LiPd, (11-20) film, about 10 Å thick / GGA-PBEsol (remark: doubtful) / electronic density of states near the Fermi level (within about 0.2 eV) 0.396 states/eV per atom
B2 HfRu (Pm3̄m) / revPBE / electronic density of states near the Fermi level (within about 0.2 eV) 0.225 states/eV per atom / Fermi velocity averaged over the Fermi surface 7.356 10⁵ m/s
ordered WSe₀.₂₅Te₁.₇₅ (Pm) / PBE+D3(BJ) / volume per atom 24.0 A^3/atom
W4GeSi7 (Amm2), neutral Si vacancy (site 4 of 5), 24-atom cell, from the pure elements / LDA (remark: doubtful: it includes the strain energy of another functional's geometry) / formation energy 2.97 eV